Calculated properties

When W (tungsten) is calculated with r²SCAN+rVV10, the mean density of states in a window of roughly ±0.4 eV centred on E_F is 0.408 states/eV per atom.
When a Sb substitutional on Ti (Sb_{Ti}) in TiPtSe₄ (P3̄m1, No. 164) (substitution level 1/4) is calculated with PBE+D3(BJ), the mean density of states in a window of roughly ±0.4 eV centred on E_F is 0.247 states/eV per atom.
We ran DFT (PBEsol) on a Ru substitutional on Co (Ru_{Co}) (next to 9 Co and 3 Pd) in Co₅Pd (R32, No. 155) (substitution level 1/20) and found that its mean density of states in a window of roughly ±0.4 eV centred on E_F is 1.036 states/eV per atom, its spin polarisation in the vicinity of the Fermi level is -45.15 %, its net μ_spin per cell is 33.24 Bohr magnetons and its largest atomic spin magnetic moment is 1.766 Bohr magnetons.
We ran DFT (LDA) on Mo₆AlPt (Pm3̄, No. 200) and found that its mean density of states in a window of roughly ±0.4 eV centred on E_F is 0.644 states/eV per atom, its Hill shear modulus is 126.9 GPa, its Young's modulus (Voigt–Reuss–Hill average) is 330.5 GPa, its ω_max(Γ) of the simulation cell is 336.3 cm⁻¹, its Poisson's ratio (Hill) is 0.302 and its isotropic aggregate V_P is 6.351 km s⁻¹.
When a Ga substitutional on Al (Ga_{Al}) in SrAl₂Si₂ (P3̄m1, No. 164) (substitution level 1/12) is calculated with DFT (PBEsol), the mean density of states in a window of roughly ±0.4 eV centred on E_F is 0.164 states/eV per atom.
We ran DFT (PBEsol) on a neutral Zr-site vacancy (V_{Zr}) in Zr₂TiN₃ (I4/mmm, No. 139) (simulation box of 30 atoms) and found that its mean density of states in a window of roughly ±0.4 eV centred on E_F is 0.301 states/eV per atom.
When TaMoC₂ (Imm2, No. 44) is calculated with revPBE, the mean density of states in a window of roughly ±0.4 eV centred on E_F is 0.527 states/eV per atom.
We ran WC on a Si substitutional on N (Si_{N}) in InBNSb (P3m1, No. 156) (11.1% Si-doped, at a (0001) biaxial strain of -1.2% (ordered structure's axes)) and found that its mean density of states in a window of roughly ±0.4 eV centred on E_F is 0.137 states/eV per atom.
When a neutral N-site vacancy (V_{N}) (next to 3 Nb and 3 Zr) in Hf₂Zr₂NbN₅ (R3m, No. 160) (simulation box of 40 atoms) is calculated with DFT (PBE), the mean density of states in a window of roughly ±0.4 eV centred on E_F is 0.345 states/eV per atom.
We ran DFT (r2SCAN) on a neutral Si-site vacancy (V_{Si}) (site 1 of 5) in Si₅C (P6̄m2, No. 187) (simulation box of 36 atoms) and found that its mean density of states in a window of roughly ±0.4 eV centred on E_F is 0.207 states/eV per atom.
We ran DFT (r2SCAN) on a Si substitutional on In (Si_{In}) (site 3 of 3) in In₅P₃Bi₂ (I4̄m2, No. 119) (x_Si = 20%) and found that its mean density of states in a window of roughly ±0.4 eV centred on E_F is 0.106 states/eV per atom.
We ran r²SCAN+D3(BJ) on ordered Hf₀.₅Zr₀.₅SeTe (P2/m, No. 10) and found that its mean density of states in a window of roughly ±0.4 eV centred on E_F is 0.139 states/eV per atom.
When neutral antisite Sn on the S sublattice (Sn_{S}) in a sheet of HfSnS₂Se₂ (simulation box of 36 atoms) is calculated with DFT (PBE), the mean density of states in a window of roughly ±0.4 eV centred on E_F is 0.117 states/eV per atom.
We ran DFT (r2SCAN) on Zn substituting for Pt in PtCu3 (Pm-3m) (1 in 8) and found that its mean density of states in a window of roughly ±0.4 eV centred on E_F is 0.316 states/eV per atom.
We ran DFT (PBEsol) on a Zn substitutional on Co (Zn_{Co}) (site 3 of 3) in Fe₆Co₅Ni (Pmmm, No. 47) (x_Zn = 20%) and found that its mean density of states in a window of roughly ±0.4 eV centred on E_F is 0.967 states/eV per atom, its spin polarisation in the vicinity of the Fermi level is -65.45 %, its net μ_spin per cell is 23.8 Bohr magnetons and its largest atomic spin magnetic moment is 2.751 Bohr magnetons.
We ran DFT (r2SCAN) on a neutral Os-site vacancy (V_{Os}) in OsO₂ (osmium dioxide) (P4₂/mnm, No. 136) (simulation box of 24 atoms) and found that its mean density of states in a window of roughly ±0.4 eV centred on E_F is 0.565 states/eV per atom.
When neutral antisite Ti on the Na sublattice (Ti_{Na}) in O3-NaTiO₂ (simulation box of 28 atoms) is calculated with DFT (PBE), the mean density of states in a window of roughly ±0.4 eV centred on E_F is 0.409 states/eV per atom, the spin polarisation in the vicinity of the Fermi level is 27.96 % and the largest atomic spin magnetic moment is 0.491 Bohr magnetons.
We ran PBE+SOC on Hf2NbZr3Zn6 (Cmm2) and found that its mean density of states in a window of roughly ±0.4 eV centred on E_F is 0.696 states/eV per atom.
We ran DFT (PBEsol) on a Cu substitutional on Co (Cu_{Co}) (site 4 of 4) in VCo₄Ni₃Si₄ (Pm, No. 6) (x_Cu = 25%) and found that its mean density of states in a window of roughly ±0.4 eV centred on E_F is 0.746 states/eV per atom, its spin polarisation in the vicinity of the Fermi level is -2.00 %, its net μ_spin per cell is 1.097 Bohr magnetons and its largest atomic spin magnetic moment is 0.337 Bohr magnetons.
We ran DFT (PBEsol) on a B substitutional on C (B_{C}) (site 2 of 3) in NbTi₃C₄ (Pmmm, No. 47) (x_B = 12.5%) and found that its mean density of states in a window of roughly ±0.4 eV centred on E_F is 0.225 states/eV per atom.
When Ti₄CN₃ (P4/mmm, No. 123) is calculated with DFT (PBE), the mean density of states in a window of roughly ±0.4 eV centred on E_F is 0.362 states/eV per atom.
When Mg substituting for Ag (site 3 of 8) in Ag12Sn3Sb (Pmm2) (4.17% Mg) is calculated with DFT (PBEsol), the mean density of states in a window of roughly ±0.4 eV centred on E_F is 0.251 states/eV per atom.
We ran DFT (PBEsol) on WVO4 (Pmn21) and found that its mean density of states in a window of roughly ±0.4 eV centred on E_F is 0.455 states/eV per atom, its spin polarisation in the vicinity of the Fermi level is 32.36 % and its largest atomic spin magnetic moment is 1.344 Bohr magnetons.
We ran DFT (r2SCAN) on Ge substituting for Sb (site 2 of 2) in In3PSb2 (P3m1) (5.56% Ge) and found that its mean density of states in a window of roughly ±0.4 eV centred on E_F is 0.086 states/eV per atom.
We ran DFT (r2SCAN) on a Ga substitutional on Si (Ga_{Si}) in NbSiC₂ (P6₃mc, No. 186) (substitution level 1/8) and found that its mean density of states in a window of roughly ±0.4 eV centred on E_F is 0.357 states/eV per atom.
We ran WC on a Pb substitutional on In (Pb_{In}) in Ag₃In₂Sn (P4/mmm, No. 123) (substitution level 1/8) and found that its mean density of states in a window of roughly ±0.4 eV centred on E_F is 0.363 states/eV per atom.
We ran DFT (PBEsol) on a neutral Pd vacancy in MnPd2Li (Fm-3m) (32-atom cell) and found that its mean density of states in a window of roughly ±0.4 eV centred on E_F is 0.345 states/eV per atom, its spin polarisation in the vicinity of the Fermi level is -12.65 %, its net μ_spin per cell is 35.93 Bohr magnetons and its largest atomic spin magnetic moment is 3.868 Bohr magnetons.
We ran DFT (PBEsol) on neutral antisite Cu on the Al sublattice (Cu_{Al}) (site 5 of 5) in CuAl₇ (P2/m, No. 10) (simulation box of 32 atoms) and found that its mean density of states in a window of roughly ±0.4 eV centred on E_F is 0.376 states/eV per atom.
When an Al substitutional on Zn (Al_{Zn}) (site 1 of 2) in Pt₃Zn₃Sn₂ (Pmm2, No. 25) (x_Al = 16.7%) is calculated with DFT (r2SCAN), the mean density of states in a window of roughly ±0.4 eV centred on E_F is 0.276 states/eV per atom.
We ran PBE+D3(BJ) on InBP2 (R3m) and found that its mean density of states in a window of roughly ±0.4 eV centred on E_F is 0.080 states/eV per atom.
We ran DFT (PBE) on alpha-iron and found that its mean density of states in a window of roughly ±0.4 eV centred on E_F is 0.926 states/eV per atom, its spin polarisation in the vicinity of the Fermi level is 30.90 % and its largest atomic spin magnetic moment is 2.175 Bohr magnetons. Experimentally, it has an ordered moment of 2.18 μB (for Fe, spin moment, 3d plus 4s, neutron diffraction).
We ran DFT (LDA) on O substituting for N in Ti2MoCN2 (P-6m2) (1 in 8) and found that its mean density of states in a window of roughly ±0.4 eV centred on E_F is 0.585 states/eV per atom.